Computed values

Q: What does B3LYP-D4/C-PCM with no outer waters give for the uncharged aqueous species [Hf(C<sub>6</sub>H<sub>5</sub>O<sub>7</sub>)(OH)(H<sub>2</sub>O)<sub>3</sub>] (distorted capped trigonal prismatic, singlet, ligand bound by 1 alcohol O and 2 carboxyl O, protonated at carboxyl O; ligand, in any protonation state: citrate)?
A: The bond length from Hf to the ligand's alcohol O is 2.078 Å, the minimum Hf–O_carboxyl bond distance is 2.114 Å, the longest Hf–O(carboxyl) bond length is 2.215 Å, the r(Hf-OH) is 2.030 Å and the length of the Hf–O(aqua) bond is 2.262 Å.